Simulation summary

## Ga<sub>2</sub>Au<sub>8</sub>Sc(001) in C2/m, 13.0 Å film
PET-OMat-S (machine-learned potential) results
surface energy σ: 0.7 J/m2

## Pd<sub>2</sub>Ca<sub>6</sub>Ge(10-10) in P-62m, 13.4 Å film
optB88-vdW results
remark: doubtful: it includes the strain energy of another functional's geometry
surface energy σ: 0.6 J/m2

## Pt7Ag5 in P2/m, (100) surface, 5.9 Å film
HSE results
remark: doubtful: it includes the strain energy of another functional's geometry
surface energy σ: 1.6 J/m2

## Mo<sub>4</sub>W<sub>2</sub>TaTi<sub>2</sub>(001) in C2/m, 13.4 Å film
HSE results
remark: doubtful: it includes the strain energy of another functional's geometry
surface energy σ: 2.8 J/m2